With LAK on r2SCAN geometries, we obtain for InN (P63mc) with C on 6.25% of the In sites (2.0×10²¹ cm⁻³) (periodic array of neutral dopants, at the undoped r2SCAN lattice, site symmetry m, no spin-orbit coupling) (remark: not checked against measurements; the host is distorted throughout the cell) an Ω_cell × rms electron–dopant matrix element Mkk′ for k and k′ 0.55 Å⁻¹ apart at 1.44 eV from the band edge of 56 eV Å³.